Calculated properties

We ran r2SCAN+rVV10 on I4/mmm BaO2(001) on I-42d ZnSiAs2(100) and found that its ideal work of separation is 1.31 J/m2, its shortest nearest-neighbour distance across the interface is 1.76 Å and its dipole potential step across the interface is -1.79 eV.